Simulation summary

| crystal | space group | system | method | remark | result |
|---|---|---|---|---|---|
| C-type Sc2O3 | - | H_{i}, q = +1 | r2SCAN | such values missed their lab check | defect-induced change in the 1s binding energy of one oxygen atom 1.0 Å from the center of the defect (initial-state model, relative to the perfect crystal) 1.71 eV; defect-induced change in the 1s binding energy of one oxygen atom 1.7 Å from the center of the defect (initial-state model, relative to the perfect crystal) 0.54 eV; ΔEB(O 1s) relative to the perfect crystal (initial state, mean of 2 atoms 2.6 Å from the defect centre) 0.26 eV; defect-induced change in the 1s binding energy of one oxygen atom 2.8 Å from the center of the defect (initial-state model, relative to the perfect crystal) 0.22 eV; defect-induced change in the 1s binding energy of one oxygen atom 3.2 Å from the center of the defect (initial-state model, relative to the perfect crystal) 0.19 eV; defect-induced change in the 1s binding energy of one oxygen atom 3.3 Å from the center of the defect (initial-state model, relative to the perfect crystal) 0.24 eV |
| wurtzite ZnO | - | As_{O}, charge state +1, total spin 1, approximate point group C1 | r2SCAN on HSE06 geometries | - | net unpaired spin on all arsenic atoms combined 1.02 electrons; net unpaired spin on all oxygen atoms combined 0.62 electrons; net unpaired spin on all zinc atoms combined 0.36 electrons |
| Pd2Mg | Pnma | structure optimized with r2SCAN, axes chosen so that c > a > b | PBEsol + Boltzmann transport with a constant mean free path | the same calculation in r2SCAN missed its lab check; so anisotropic that a polycrystal's value can lie far from the mean | ordinary Hall coefficient for B ∥ a and ωcτ ≪ 1 at 295 K (RH < 0 for electrons) -5.86 ×10⁻¹⁰ m³/C; normal Hall coefficient at 295 K (low field along b, negative for n-type conduction) -2.06 ×10⁻¹⁰ m³/C; ordinary weak-field Hall coefficient at 295 K with the field along the c axis (negative for electron-like carriers) -1.89 ×10⁻¹⁰ m³/C; direction-averaged ordinary low-field Hall coefficient RH at 295 K (negative for electrons) -3.27 ×10⁻¹⁰ m³/C |
| Sn2Cu2Sr | C2/m | r²SCAN geometry, b < c < a setting | PBEsol + Boltzmann transport with a constant mean free path | the same calculation in r2SCAN missed its lab check | direction-averaged ordinary low-field Hall coefficient RH at 295 K (negative for electrons) 2.23 ×10⁻¹⁰ m³/C |
| Me-amd-covered Ru(0001) | - | 1.02 nm² cell, Me-amd: N,N'-dimethylacetamidinate | rev-vdW-DF2 | not checked against measurements; a forced packing, past saturation | average formation energy per adsorbate at a coverage of 4.9 nm⁻², relative to gas-phase CH4, NH3 and H2 4.25 eV; average formation energy per adsorbate at a coverage of 5.9 nm⁻², relative to gas-phase CH4, NH3 and H2 5.24 eV |
| gas-phase dissociative electron attachment e⁻ + ZrCl2(OMe) → ZrCl2⁻ + OCH3 | - | - | PBE0-D3(BJ)//ωB97X-D3(BJ) | not checked against measurements | thermodynamic threshold energy at 0 K 3.81 eV |
| gas-phase electron-impact dissociative ionization MoO2ClBr + e⁻ → O⁺ + MoOClBr + 2e⁻ | - | - | CCSD(T)//ωB97X-D3(BJ) | not checked against measurements; a large triples correction | thermodynamic threshold energy at 0 K 19.66 eV |
| YNiSn | Pnma | r2SCAN structure, axes b < a < c | PBEsol | - | ballistic conductance per unit area across the (111) plane 0.475 ×10¹⁵ S/m² |
| the gas-phase dissociative ionization e⁻ + Si(CH2SiMe3)(OMe)3 → Si(OMe)3 + CH2SiMe3⁺ (rearranged) + 2 e⁻ | - | - | B2GP-PLYP-D3(BJ)//ωB97X-D3(BJ) | not checked against measurements | thermodynamic threshold energy at 0 K 10.62 eV |
| HCOOH(ads) → COOH(ads) + H(ads) on the Ni(111) surface | - | - | harmonic transition-state theory on optB88-vdW//rev-vdW-DF2 | the same calculation in rev-vdW-DF2 missed its lab check on barriers | log10 k_fwd (s⁻¹) at 200 °C 7.2; log10 k_fwd (s⁻¹) at 300 °C 8.1; log10 k_fwd (s⁻¹) at 400 °C 8.8; log10 kb (s⁻¹ per site, unit coverages) at 300 °C 5.0; common logarithm of the reaction probability per molecule striking the surface from the gas at 300 °C -2.3 |
| substitutional nitrogen impurity (N_O) in an amorphous oxide of In and Zn in the atomic ratio 5:1 | - | O site with Zn–O = 1.93 Å and In–O = 2.10, 2.14 Å before defect formation | r2SCAN | a learned potential made the glass; not checked against measurements, and a related check on crystals missed; a single hole may be bound too weakly; one site in one model; in a larger cell the conduction band may take its electrons | (0/-1) thermodynamic transition level below the conduction band edge -0.27 eV; (0/-1) thermodynamic transition level above the valence band edge 1.22 eV |
| wurtzite BeO | P63mc | Si on Be's site, with the pure elements as reservoirs | HSE06 | not converged with the cell's size; not checked against measurements | formation energy at the VBM for charge state -4 39.84 eV |
| a-InZnO (In:Zn = 1:3) | - | O atom (bonded to 2 In and 2 Zn; 3.89 Å from the defect) at interstitial H (charge +1; as a hydroxyl; nearest metals Zn at 2.3 Å, Zn at 2.4 Å, Zn at 2.5 Å, Zn at 2.6 Å and Zn at 2.7 Å) | r2SCAN | not checked against measurements; a learned potential made the glass; without the cell's charged background, about 0.2 eV higher per unit of positive charge; with the core hole its sign may differ | initial-state chemical shift of the O 1s binding energy from its mean in the defect-free film 0.04 eV; O 1s BE shift (initial state only, same atom, defective minus pristine) 0.01 eV |
| W(110) (clean surface) | - | reaction [C4H7O]* + Hf(MeCp)2Me(OMe) → Me* + [C4H7O]Hf(MeCp)2(OMe)* (Hf(MeCp)2Me(OMe) = methoxo(methyl)bis(methylcyclopentadienyl)hafnium) at a full inhibitor layer of butanal (bound by butanal → C4H7O* + ½ H2; 4.0 per nm²), less one molecule per cell,, 1.48 nm² periodic slab, gas held at 10 Pa | transition-state theory on rev-vdW-DF2//r2SCAN+rVV10 | not checked against measurements; from a constrained structure, not a true saddle; with estimated vibrations | decadic logarithm of the rate coefficient in s⁻¹ for reaction out of the adsorbed state at 250 °C -0.3 |
| Al7ScN8 | Cm | Sb_{Al}, alloy with ordered site occupancy, 2a crystallographic site with 4 adjacent nitrogen atoms, 1.91 Å away on average, μi set to the energy per atom of each pure element | HSE06 | not checked against measurements | defect formation energy at mid-gap 5.90 eV; thermodynamically stable charge state at EF = E_VBM + Eg/2 2 e; formation energy at the VBM for charge state +2 0.52 eV; formation energy at the VBM for charge state 0 6.51 eV; formation energy at the VBM for charge state -1 10.79 eV; formation energy at the VBM for charge state -2 15.14 eV |
| Heusler ZnNi2Ge | - | (110) surface orientation, [1-10] transport direction, no grain boundaries, purely diffuse surface scattering | r2SCAN + a Boltzmann size-effect model | not checked against measurements; its bulk resistivity comes from a calculation that missed its lab check | ρ_film (5 nm, 295 K) 19.4 micro-ohm cm; ρ_film (10 nm, 295 K) 16.7 micro-ohm cm; ρ_film (20 nm, 295 K) 15.4 micro-ohm cm |
| Co_Se defect in a free-standing 2H-MoSe2 monolayer | - | - | dielectric-dependent range-separated hybrid r2SCAN | - | equilibrium charge state at midgap 0.00 e; maximum stable charge state 1 e; minimum stable defect charge q_min -1 e |
| Ni substituting for Al at the (101)[010] symmetric tilt grain boundary in θ-CuAl2 | - | 4.34 solute atoms per nm² | PBEsol + Landauer transport | the same calculation in r2SCAN missed its lab check on pure metals' clean boundaries; a lower structure of the clean boundary exists; the functionals differ widely on the added resistance; may not be converged | additional specific resistance due to the solute -0.021 fΩ m²; RA product 0.617 fΩ m²; mean reflection coefficient for electrons 38.4 %; area-normalized Landauer conductance 0.6231 ×10¹⁵ S/m² |
| isolated neutral Ti–Ru atom pair | - | lowest state found, V(r)/(Z_1Z_2e²/4πε_0r) | scalar-relativistic r2SCAN | not checked against measurements; r2SCAN's free Ti atom has a configuration that isn't the lowest in CCSD(T) | ratio of the interatomic potential to the unscreened nuclear Coulomb repulsion at 1.5 Å -4.88e-05; ratio of the interatomic potential to the unscreened nuclear Coulomb repulsion at 1.6 Å -0.000376 |
| Si | Fd-3m | interstitial N at the Lomer edge dislocation, Burgers vector 1/2⟨110⟩, line along ⟨110⟩, glide plane (001), core structure: 5/7 ring, one defect per 15.4 Å of line | r2SCAN | not checked against measurements; the crystal between the cell's cores is strongly sheared | (+1/-1) transition level above the bulk valence band maximum for the defect at the dislocation core 0.26 eV; Fermi level above the bulk VBM at which the defect in the bulk changes between charge states +1 and 0 0.24 eV; Fermi level above the bulk VBM at which the defect in the bulk changes between charge states 0 and -1 0.57 eV |
| Hf-doped β-Ga2O3 (C2/m, 8.33% of Ga sites substituted, 3.2×10²¹ cm⁻³) | - | periodic array of neutral dopants, site beside 6 O, at the undoped r2SCAN lattice | r2SCAN | not checked against measurements | average relative change in lattice parameter for an unconstrained cell 1.430 %; lattice strain along a if the cell were freed 1.747 %; lattice strain along b if the cell were freed 1.468 %; lattice strain normal to a and b if the cell were freed 1.075 %; linear lattice dilation per unit dopant density 4.51 Å^3; calculated change in Eg due only to the lattice strain from the dopants -0.342 eV |
| amorphous Si3N4 with 4.3 NH2 and 4.3 NH per 100 Å² of surface | - | reaction [C2H3O2]* + Mo(PhEt)2 → [C2H3O2]Mo(PhEt)* + PhEt (Mo(PhEt)2 = bis(ethylbenzene)molybdenum) at a full inhibitor layer of acetic acid (bound by AcOH + NH2* → C2H3O2* + NH3; 4.3 per nm²), less one molecule per cell,, 1.16 nm² periodic slab, gas held at 10 Pa | transition-state theory on optB88-vdW//r2SCAN+rVV10 | not checked against measurements; from a constrained structure, not a true saddle; its edge-sharing tetrahedra may be unusually reactive; one patch of a glass that a learned potential made; the constraint may raise the top; the slab has a lower form; with estimated vibrations | lg(r_net / s⁻¹) per site, competing pathways excluded, T = 150 °C -10.1; lg(r_net / s⁻¹) per site, competing pathways excluded, T = 250 °C -8.3; lg(r_net / s⁻¹) per site, competing pathways excluded, T = 350 °C -7.5 |
| one O2 molecule on free-standing monolayer 1H-WSe2 with two Se vacancies, one in each face and as close as they can be | - | in the van der Waals well | r2SCAN+rVV10 | the molecule can also react with the sheet | O-O bond length in the molecule 1.226 Å; displacement of the most displaced sheet atom 0.00 Å; total magnetic moment 2 μB |
| isolated neutral Be–Sn atom pair | - | lowest electronic state found, relative to the separated-atom limit | scalar-relativistic LDA | not checked against measurements | interaction energy at a separation of 0.9 Å 63.19 eV; interaction energy at a separation of 1 Å 41.35 eV; interaction energy at a separation of 1.1 Å 27.71 eV; interaction energy at a separation of 1.2 Å 18.79 eV; interaction energy at a separation of 1.3 Å 12.72 eV; interaction energy at a separation of 1.4 Å 8.479 eV |
| gas-phase dissociative ionization e⁻ + SiMe3(OiPr) → SiMe2(OiPr)⁺ + CH3 + 2 e⁻ | - | - | r2SCAN-D4//ωB97X-D3(BJ) | not checked against measurements | thermodynamic threshold energy at 0 K 9.56 eV |
| isolated neutral Cu–Re atom pair | - | lowest electronic state found, positive when Re carries the partial positive charge | scalar-relativistic r2SCAN | - | dipole moment function μ(R) at R = 0.8 Å 2.68 D; dipole moment function μ(R) at R = 0.9 Å 2.64 D; dipole moment function μ(R) at R = 1 Å 2.46 D; dipole moment function μ(R) at R = 1.1 Å 2.22 D; dipole moment function μ(R) at R = 1.2 Å 1.26 D; dipole moment function μ(R) at R = 1.3 Å 1.16 D |
| hydroxylated monoclinic HfO2(-111), with 2.3 terminal OH and 2.3 bridging OH per nm² | - | surface Hf atom (bonded to 5 O, and to O of the adsorbate; 1.5 Å below the adsorbate-free surface's top heavy atom) beside intact adsorbed MeCHO, coverage 0.76 per nm² | r2SCAN+rVV10 | a bond of the surface opens | minimum Hf–O bond length 2.07 Å; maximum Hf–O bond length 2.15 Å; bond length between surface Hf and adsorbate O 2.03 Å |
| a-InZnO (In:Zn = 1:1) | - | O atom (of a hydroxyl; neighbours In at 2.12 Å (which has 5 O), In at 2.18 Å (5 O); H at 0.978 Å; 0.98 Å from the defect) at an O vacancy holding two H (charge +2; as one H on metal and a hydroxyl; the missing O was bonded to 3 In and 1 Zn; nearest metals Zn at 1.9 Å, In at 2.2 Å, In at 2.2 Å, In at 2.7 Å and Zn at 3.3 Å) | r2SCAN | not checked against measurements; a learned potential made the glass; the structure isn't a minimum in HSE06; without the cell's charged background, about 0.2 eV higher per unit of positive charge; with the core hole its sign may differ | initial-state chemical shift of the O 1s binding energy from its mean in the defect-free film 0.64 eV; O 1s BE shift (initial state only, same atom, defective minus pristine) 1.17 eV |
| alpha-Al2O3 | - | C_{Al}, charge +2, spin 1/2, about C1 symmetry, nucleus: Al with 6 O at 1.85 to 1.97 Å, 3.36 Å from the atom with the most spin | PBEsol on HSE06 geometries | - | aluminum-27 nuclear quadrupole coupling eQV_zz/h 1.83 MHz; spin-up minus spin-down electron count in the atom's Voronoi cell 0.000 electrons |
| Mo(CH2CHCH2)4(g) + 12 O2(g) → Mo(s) + 12 CO2(g) + 10 H2(g) | - | - | r2SCAN+rVV10//rev-vdW-DF2 | this method missed its lab check, putting depositions too far uphill | electronic contribution to the reaction energy -46.57 eV; reaction Gibbs energy at 200 °C with all gaseous species at partial pressures of 1 bar -53.14 eV; reaction Gibbs energy at 300 °C with all gaseous species at partial pressures of 1 bar -54.20 eV; reaction Gibbs energy at 400 °C with all gaseous species at partial pressures of 1 bar -55.29 eV |
| a-InGaZnO4 (low density, 4.75 g/cc) | - | Zn atom (neighbours O at 1.82, 2.00, 2.02 and 2.04 Å; nearest metal In at 2.77 Å), pristine structure from quench run 5 | r2SCAN | not checked against measurements; a learned potential made the glass | initial-state chemical shift of the Zn 1s binding energy from its mean in the defect-free film 0.16 eV |
| gas-phase dissociative ionization e⁻ + MoCl2(NMe2) → MoCl(NMe2) + Cl⁺ + 2 e⁻ | - | - | r2SCAN-D4//ωB97X-D3(BJ) | not checked against measurements | thermodynamic threshold energy at 0 K 17.37 eV |